rhombohedral La₃Te₄ (space group R3̄m, rhombohedral); rVV10; elastic tensor component C33 40.55 GPa; elastic tensor component C44 9.61 GPa; isotropic Poisson ratio (VRH) 0.322
trigonal ZrP₂O₆H₂ (space group P3̄m1, trigonal), -1.6% biaxial strain in the (0001) plane; HSE06+BSE; binding energy of the lowest zero-momentum exciton 1.235 eV; spectral position of the lowest-energy bright exciton 5.570 eV; n_BSE(589 nm) 1.813
tetragonal Cs₂BaCdAs₂ (space group P4̄m2, tetragonal); MS1; computed band-gap energy 0.51 eV
La2NiCdO6 (space group R-3); DFT-HSE06; computed band-gap energy 2.33 eV
Re2SiGe (space group P21); AM05; computed band-gap energy 0.00 eV
monoclinic Ca₂LaScCu₂Se₆ (space group Pm, monoclinic); DFT-HSE06; ΔHf -1.67 eV per atom
rhombohedral In₂Al₃AsP₄ (space group R3m, rhombohedral), +0.8% biaxial strain in the (0001) plane; DFT-HSE06; average electron effective mass 0.35 m_e
orthorhombic AgSn₂InTe₄ (space group Imma, orthorhombic), Imma order with 62% unlike pairs; PET-OMAD-S (machine-learned potential); maximum zone-centre phonon frequency ω_max of the modelled cell 139.9 cm^-1; energy relative to the P2/m ordering 20.77 meV/atom